First-principles data

We ran optB88-vdW//r2SCAN+rVV10 on the reaction [C2H6N]* + Mo(C6H6)2 → [C2H6N]Mo(C6H6)* + C6H6 at a full inhibitor layer of bis(dimethylamino)dimethylsilane (bound by SiMe2(NMe2)2 → SiC4H12N* + C2H6N*; 1.1 per nm²) on pristine (100) surface of TiN (1.78 nm² periodic slab model) (remark: not checked against measurements; a structure isn't fully relaxed; other bonds change too) and found that its E(separated products) − E(separated reactants) is -0.49 eV. We ran r2SCAN+rVV10 on Al0.67Sc0.33N (wurtzite), Ga content 8.33% of cation sites ((0001) monodomain film, in-plane biaxial strain +3%, a single quasi-random Al28Sc16Ga4N48 configuration) (remark: not checked against measurements) and found that its elastic modulus C11 is 284 GPa, its elastic modulus C12 is 134 GPa, its elastic modulus C13 is 128 GPa, its elastic modulus C33 is 147 GPa and its elastic modulus C44 is 121 GPa. When the gold-tin pair (Au_Si–Sn_Si) in diamond cubic Si (charge -1, atom: Au with 3 Si at 2.36 Å and 1 Sn at 2.64 Å, part of the defect) is calculated with HSE06 ΔSCF on r2SCAN geometries (remark: such values missed their lab check, which had only other elements; the reference defect: the ground state's spin is unsure; one k-point can split like atoms by about 0.3 eV; the frozen core may make Au's shifts too large), the Au 4f core-level shift with respect to Au_Si in the -1 charge state is -0.20 eV. When an isolated pair of neutral K and Bi atoms (lowest electronic state found, relative to the separate atoms) is calculated with scalar-relativistic CCSD(T) (remark: not checked against measurements), the interaction potential at an internuclear distance of 0.9 Å is 301.7 eV and the interaction potential at an internuclear distance of 1 Å is 201.4 eV. When Pd(111) with H at the transition state for inward diffusion (H coverage 1.7 atoms/nm², between the most stable surface site and the most stable subsurface site up to 2.15 Å deep) is calculated with rev-vdW-DF2, the H vibrational frequency (lower of two transverse modes, frozen lattice) is 1264 1/cm and the larger of the two hydrogen normal-mode frequencies transverse to the reaction path with the host immobilized is 1266 1/cm. We ran GGA-PBEsol on the band of the N-H stretch of hydrogen-bonded NH2 bonded to Hf and Si (one mode per cell) at the reacting site after the step N-H* + Hf(OMe)4 → N-Hf(OMe)3* + MeOH on β-Si3N4(0001) with NH2 and NH coverages of 6.0 and 6.0 nm⁻² (slab model with a cell area of 1.5 nm²) (remark: not checked against measurements; the product may have lower forms; rough, from few k-points) and found that its infrared band strength per cell, summed over the two in-plane axes is 230 km/mol. We ran PBE0-D3(BJ)//ωB97X-D3(BJ) on the unimolecular gas-phase decomposition of Pd(CO)2 to Pd(CO) + CO (remark: not checked against measurements) and found that its bond strength (BDE, 0 K) is 1.50 eV. We ran a mean-field microkinetic model on r2SCAN+rVV10//rev-vdW-DF2 (worse than guessing on published processes) on thermal ALD of Mo on Mo(110) using MoOCl4 and SiH(CH3)3 (doses: 10 Pa for 2 s then 100 Pa for 10 s, with 5 s purges) (remark: this model missed its lab check; some by-products' volatility is assumed; saturation is unsure, as dense layers rebuild the surface; no growth of Mo, with solid SiO2 favoured; that may be false, as this functional puts deposition too far uphill) and found that its net Mo atom uptake per ALD cycle at 400 °C is 0.00 atoms/nm². When gaseous TiI4 (10 Pa in 100 Pa N2) is calculated with ωB97M-V//PBE0-D3(BJ) (remark: not checked against measurements), the log10 of the equilibrium fraction of formula units present as monomers at 100 °C is 0.0, the log10 of the equilibrium fraction of formula units present as monomers at 200 °C is 0.0, the log10 of the equilibrium fraction of formula units present as monomers at 300 °C is 0.0 and the log10 of the equilibrium fraction of formula units present as monomers at 400 °C is 0.0. We ran B3LYP-D4/C-PCM on the second activated complex formed when an aqueous HF2⁻ ion cleaves the germanium–oxygen bond of the GeO2 model compound Ge(OH)3-OGeH3 (3 further explicit waters, etchant at 1 mol/L, associative path; at this point: H transfer) and found that its Ge(central)–O(leaving) bond length is 1.913 Å and its absolute value of the imaginary frequency is 547 1/cm. When the zinc interstitial (Zn_i) in α-GeSe (best-case growth conditions for incorporation, μ_Zn = -1.21 eV with the elemental standard state as zero) is calculated with r2SCAN+rVV10 with HSE06 band edges (remark: a lower state may be missing; not checked against measurements), the ΔE_f(q = +2) with the Fermi energy at the VBM is 0.86 eV, the ΔE_f(q = +1) with the Fermi energy at the VBM is 1.67 eV, the ΔE_f(q = 0) with the Fermi energy at the VBM is 2.19 eV and the formation energy with the Fermi level at midgap is 2.19 eV. We ran transition-state theory with Eckart tunneling on r2SCAN-D4//ωB97X-D3(BJ) on the protolytic ligand substitution of NbCl5(g) with CH3CH(CH3)OH(g) that produces Nb(CH3CH(CH3)O)Cl4(g) and releases HCl(g) (remark: the same calculation in ωB97M-V missed its lab check on rates; overstated, as the saddle lies below the reactants) and found that its log10(k_∞/cm³ molecule⁻¹ s⁻¹) at 100 °C is -12.5, its log10(k_∞/cm³ molecule⁻¹ s⁻¹) at 200 °C is -13.1, its log10(k_∞/cm³ molecule⁻¹ s⁻¹) at 300 °C is -13.4 and its log10(k_∞/cm³ molecule⁻¹ s⁻¹) at 400 °C is -13.6. When the elementary step *SiH3CH3 → *SiH2CH3 + *H over Sc/Si-terminated ScSi(010) (lattice parameters ordered c < a < b) is calculated with rev-vdW-DF2, the Si-H separation at the saddle point for the dissociating bond is 2.10 Å, the ν_imag of the transition state (magnitude, slab frozen) is 239 1/cm, the net charge on the adsorbate at the saddle point (Bader partitioning) is -1.10 e and the ZPE correction to the forward barrier is -0.09 eV. We ran B3LYP-D4/C-PCM on the first transition state in the aqueous cleavage of the Si-C bond of SiF3-CH3 (a cluster model of a low-k organosilicate) by acid hydrolysis with H3O⁺ (2 further explicit waters, etchant at 1 mol/L, associative path; at this point: Si-O forms) and found that its Si(central)–C(leaving) bond length is 1.833 Å, its absolute value of the imaginary frequency is 112 1/cm, its bond-forming Si–O distance is 2.230 Å and its entering group–reaction centre–leaving group angle is 84 deg. We ran transition-state theory on optB88-vdW//r2SCAN+rVV10 on HfCl4 adsorbed on a full inhibitor layer of benzotriazole (bound by benzotriazole → C6H5N3*; 2.0 per nm²) on bare tungsten(110) (1.48 nm² periodic slab model) (remark: not checked against measurements; with estimated vibrations) and found that its activation energy for molecular desorption from the Arrhenius equation at 250 °C is 1.32 eV, its log10 of the first-order rate constant for molecular desorption in s⁻¹ at 150 °C is 2.5, its log10 of the first-order rate constant for molecular desorption in s⁻¹ at 250 °C is 5.6 and its log10 of the first-order rate constant for molecular desorption in s⁻¹ at 350 °C is 7.6. When gaseous Cu(thd)⁻ (doublet, anion of: (2,2,6,6-tetramethyl-3,5-heptanedionato)copper) is calculated with ωB97X-D3(BJ), the shortest center-to-ligand Cu-O distance is 2.103 Å, the largest Cu–O separation between centre and ligand is 2.108 Å and the O–Cu–O angle is 88 deg.